DFT results

Compound; Space group; Theory; DP constant for holes [eV]
Ag2InGaTe4; I-4; strained cells' levels (r²SCAN, without spin-orbit coupling); 2.9